Simulation summary

ordered Hg0.5Zn0.5Te in P3m1, (0001) biaxial strain, ε = +1.5% | Stillinger-Weber (force field) | strain energy 3.643 meV atom⁻¹ | average in-plane stress (tensile positive) 1.255 GPa
GaBNP in Amm2 | rVV10 (remark: doubtful) | density of electronic states g(E) within roughly 0.4 eV on either side of the Fermi level 0.094 states/eV per atom